Relaxed structures from a DFT study of the gas-phase oxidative addition MoHCp(CO)2 + CH3OH → MoH2(CH3O)Cp(CO)2

They can include metastable forms and fragments. Learned potentials proposed many of the starting structures.

A free molecule (8 C, 10 H, 1 Mo and 3 O atoms, singlet), relaxed in ωB97X-D3(BJ):
22
pbc="F F F"
Mo 0.192 -0.349 0.393
C -0.548 -1.594 -2.252
H -1.43 -0.919 -2.314
H -0.913 -2.561 -1.85
H -0.19 -1.772 -3.285
O 0.488 -1.056 -1.488
C -0.866 1.445 1.298
H -1.512 1.359 2.17
C 0.54 1.704 1.31
H 1.16 1.863 2.191
C 0.966 1.812 -0.057
H 1.98 2.005 -0.403
C -0.169 1.64 -0.883
H -0.15 1.585 -1.97
C -1.297 1.387 -0.067
H -2.316 1.221 -0.413
C 2.169 -0.964 0.502
O 3.249 -1.304 0.575
C -0.043 -0.969 2.282
O -0.213 -1.361 3.344
H -1.273 -1.15 0.215
H 0.177 -2.023 0.701

The reactants' complex (8 C, 10 H, 1 Mo and 3 O atoms, singlet), relaxed in ωB97X-D3(BJ):
22
pbc="F F F"
Mo -0.299 -0.386 0.158
C 1.132 -2.123 0.458
H 0.77 -3.126 0.679
C 1.458 -1.618 -0.841
H 1.355 -2.155 -1.782
C 1.949 -0.3 -0.68
H 2.241 0.37 -1.49
C 1.932 0.031 0.701
H 2.28 0.965 1.14
C 1.433 -1.107 1.418
H 1.358 -1.203 2.499
C -1.729 -1.424 0.953
O -2.552 -2.083 1.428
C -1.021 0.858 1.498
O -1.431 1.533 2.342
H -1.344 -1.143 -0.985
C -1.265 2.495 -1.091
H -0.531 2.963 -0.423
H -1.366 3.099 -2.007
H -2.232 2.424 -0.57
O -0.759 1.195 -1.414
H -1.38 0.735 -1.99
